First-principles data

formula  symmetry  system  functional  remark  result
wurtzite AlN  #186  (Hf(Al) + Zr(Al)) complex, lowest-energy configuration for each charge state  DFT-HSE06  not checked against measurements  lowest of the three principal elastic dipole components, charge -1, Fermi level pinned to the VBM (positive = lattice dilation) 7.2 eV; intermediate principal value of the force dipole tensor (elastic dipole, positive for dilation of the crystal) in the -1 charge state, E_F at the valence band top 32.9 eV; maximum eigenvalue of the elastic dipole tensor P_ij for q = -1 and E_F = E_VBM (positive = expansive) 36.8 eV
zincblende InP  -  Nᵢ defect, at the global minimum of its migration energy profile  DFT-PBEsol  a rival form or path lies close; the same calculation in r2SCAN missed its lab check  relaxation volume in charge state +1 with the Fermi level at the valence band maximum 14.9 Å³; trace of the relaxation volume tensor for q = +1, E_F at the CBM 27.8 Å³